First-principles data

DFT-r2SCAN gives In$_{5}$P$_{4}$As in I$\bar{4}$ a mean atomic volume of 26.3 A^3/atom.
DFT-PBE predicts that GaAlNSb in P3m1 has a mean atomic volume of 19.5 A^3/atom.
DFT-r2SCAN gives Ti$_{3}$NbSi$_{4}$ in Pmmm a mean atomic volume of 14.8 A^3/atom.
DFT-PBEsol gives Sr$_{2}$HfTiO$_{6}$ in I4/m a mean atomic volume of 12.6 A^3/atom.